Calculated properties

## the gas-phase dissociative electron attachment e⁻ + Ni(allyl)2 → Ni(allyl) + allyl⁻
PBE0-D3(BJ)//ωB97X-D3(BJ) results
remark: not checked against measurements
thermodynamic threshold energy at 0 K: 2.87 eV

## gas-phase DEA reaction GaClI + e⁻ → GaI + Cl⁻
r²SCAN-D4//ωB97X-D3(BJ) results
remark: not checked against measurements
thermodynamic threshold energy at 0 K: -1.16 eV

## gas-phase dissociative electron attachment e⁻ + In(CH2SiMe3)Cl2 → InCl2 + CH2SiMe3⁻
PBE0-D3(BJ)//ωB97X-D3(BJ) results
remark: not checked against measurements
thermodynamic threshold energy at 0 K: 1.94 eV

## electron-induced dipolar dissociation of gaseous MoBr₂(CO) into Br⁻ and MoBr(CO)⁺
ωB97M-V//ωB97X-D3(BJ) results
remark: not checked against measurements
thermodynamic threshold energy at 0 K: 7.60 eV

## gas-phase dissociative electron attachment e⁻ + RhCp(CO) → Rh(CO)⁻ + Cp
ωB97M-V//ωB97X-D3(BJ) results
remark: not checked against measurements; a ground state's spin is unsure
thermodynamic threshold energy at 0 K: 1.99 eV

## electron-induced dipolar dissociation of gaseous WO₂F into F⁻ and WO₂⁺
r²SCAN-D4//ωB97X-D3(BJ) results
remark: not checked against measurements
thermodynamic threshold energy at 0 K: 11.77 eV

## gas-phase DEA reaction BHFCl + e⁻ → BHF + Cl⁻
B2GP-PLYP-D3(BJ)//ωB97X-D3(BJ) results
remark: not checked against measurements
thermodynamic threshold energy at 0 K: 1.72 eV

## the gas-phase dissociative ionization e⁻ + SiO(OH) → SiO + OH⁺ + 2 e⁻
PBE0-D3(BJ)//ωB97X-D3(BJ) results
remark: not checked against measurements
thermodynamic threshold energy at 0 K: 15.66 eV

## gas-phase EI fragmentation AlCl₃ + e⁻ → [AlCl₂]⁺ + Cl + 2e⁻
CCSD(T)//ωB97X-D3(BJ) results
remark: not checked against measurements
thermodynamic threshold energy at 0 K: 12.79 eV

## reaction CH₂CN(g) + e⁻ → CN(g) + CH₂⁺(g) + 2e⁻, parent molecule: cyanomethyl radical
CCSD(T)//ωB97X-D3(BJ) results
remark: not checked against measurements
thermodynamic threshold energy at 0 K: 16.15 eV

## gas-phase EI fragmentation RuH₂(CO)₄ + e⁻ → [RuH(CO)₄]⁺ + H + 2e⁻
B2GP-PLYP-D3(BJ)//ωB97X-D3(BJ) results
remark: not checked against measurements
thermodynamic threshold energy at 0 K: 10.01 eV

## gas-phase dissociative ionization e⁻ + RhCp(OH2) → RhCp⁺ + H2O + 2 e⁻
ωB97M-V//ωB97X-D3(BJ) results
remark: not checked against measurements
thermodynamic threshold energy at 0 K: 7.10 eV

## the gas-phase ion-pair formation e⁻ + SnH(SiH3) → SnH⁺ + SiH3⁻ + e⁻
CCSD(T)//ωB97X-D3(BJ) results
remark: not checked against measurements
thermodynamic threshold energy at 0 K: 8.08 eV

## gas-phase ion-pair formation e⁻ + Ta(NtBu)(OH)3 → Ta(OH)3⁺ + NtBu⁻ + e⁻
PBE0-D3(BJ)//ωB97X-D3(BJ) results
remark: not checked against measurements
thermodynamic threshold energy at 0 K: 11.85 eV

## gas-phase dissociative electron attachment e⁻ + MoCpCl(CO)3 → MoCp(CO)3 + Cl⁻
PBE0-D3(BJ)//ωB97X-D3(BJ) results
remark: not checked against measurements
thermodynamic threshold energy at 0 K: -0.44 eV

## the gas-phase dissociative ionization e⁻ + CrMe2 → CrMe⁺ + CH3 + 2 e⁻
CCSD(T)//ωB97X-D3(BJ) results
remark: not checked against measurements
thermodynamic threshold energy at 0 K: 9.36 eV